DFT results

Task: estimate the HSE06 result for the O–Mg complex (Oᵢ–Mg_{Si}) in 4H-silicon carbide (space group P6₃mc, #186) (4H polytype, charge +1, spin 1/2, on the quasi-cubic site of Si, about C1 symmetry, nucleus: C with 4 Si at 1.87 to 1.90 Å, 2.85 Å from the atom with the most spin).
Answer: isotropic ¹³C hyperfine coupling constant 14.2 MHz, b(¹³C) (where A∥ = a + 2b) 7.44 MHz, atomic spin population (Voronoi partitioning) 0.066 electrons, spin-up minus spin-down s occupation in the atom's PAW sphere 0.003 electrons and p-projected spin magnetization within the atom's PAW sphere 0.040 electrons